Calculated properties

Formula	Space group	Theory	E_f [eV atom⁻¹]
Mg6CdAl	P4/mmm	OFR2	-0.02